r²SCAN+rVV10 predicts that orthorhombic ordered Ba0.5Sr0.5Ni2 (Immm, no. 71) has a volume per atom of 20.4 Å³/atom.
rev-vdW-DF2 gives orthorhombic Sr3PdAs4 (Immm, no. 71) ((001) biaxial strain, ε = +2.4%) a volume per atom of 27.8 Å³/atom.
r²SCAN+D3(BJ) predicts that trigonal Hf3S3Se2Te (P3m1, no. 156) has a volume per atom of 24.6 Å³/atom.
HSE06 gives trigonal In3GaAl2N6 (P3m1, no. 156) ((0001) biaxial strain, ε = +1.2%) a volume per atom of 13.3 Å³/atom.
BLYP predicts that rhombohedral HgPbF6 (R-3, no. 148) has a ⟨ε∞⟩ of 3.059 and a directionally averaged long-wavelength refractive index of 1.749.
PBEsol predicts that orthorhombic CaSO2 (Aea2, no. 41) has a hole effective mass mh* harmonically averaged over directions of 1.578 m_0, a Voigt–Reuss–Hill shear modulus of 19.08 GPa, a Hill-averaged Young's modulus of 52.23 GPa, a highest phonon frequency at q = 0 for the cell used in the calculation of 819.8 cm-1, a Poisson's ratio (Voigt–Reuss–Hill average) of 0.369 and a polycrystalline longitudinal sound velocity of 5.431 km s⁻¹.
LDA predicts that orthorhombic Sc2NiSb (Amm2, no. 38) has a volume per atom of 18.8 Å³/atom.
PET-OMAD-S (machine-learned potential) predicts that tetragonal BeCdSn2As4 (I-4, no. 82) has a volume per atom of 24.8 Å³/atom.